We ran PET-OMat-S (machine-learned potential) on ZrTiV10 (C2/m) (remark: doubtful: the cell and its end members may not have kept one structure) and found that its energy of mixing ΔE_mix (reference states: TiV5 and ZrV5, both in space group Cmmm) is 4.950 meV atom⁻¹.